First-principles data

formula & case & theory & remark & segregation energy from a substitutional site in bulk NiSi (negative if bound) [eV] \\
\hline
Ni on the Si site at the (111) twin boundary in MnP-type NiSi & substituting on the most compressed Si site, one antisite atom per 1.14 nm² & DFT (r2SCAN) & not checked against measurements & 0.29 \\